With DFT (PBE), we obtain for ordered K₀.₅Na₁.₅O in Pn-3m a formation enthalpy of -1.1 eV per atom.
With DFT (PBEsol), we obtain for InAlCdSe₄ in I-4 a formation enthalpy of -0.7 eV per atom.
As measured, AgInSe2 (I-42d) has a formation enthalpy of -241.8 kJ/mol. With DFT (PBEsol), we obtain for chalcopyrite AgInSe2 in I-42d a formation enthalpy of -0.4 eV per atom.
With PET-MAD-S 1.6 (machine-learned potential), we obtain for HfTa2CN2 in P3m1 a formation enthalpy of -1.2 eV per atom.
With DFT-LDA, we obtain for WBeO₄ in F-43m a formation enthalpy of -2.6 eV per atom.
With PBE+D3(BJ), we obtain for ordered InSb₀.₂₅As₀.₇₅ in P-43m a formation enthalpy of -0.1 eV per atom.
Calculations on Au2PdIn in P3m1 with DFT (PBEsol) yield a formation enthalpy of -0.1 eV per atom.